| Compound | System | Method | Remark | Reaction energy [eV] |
|---|---|---|---|---|
| clean Si(001)-(2×1) with a top layer of Ge | reaction P (adatom) + Ge (top layer) → P (top layer) + Ge (adatom) (an adatom's exchange into the top layer), 2.36 nm² cell | RPBE//r2SCAN+rVV10 | not checked against measurements | -0.43 |